r2SCAN+U+rVV10 predicts that monoclinic Mn2PtBr8 (C2/m) has an electron mass 9° off the [101] direction of 15 m_e and a me* perpendicular to that axis of 12 m_e.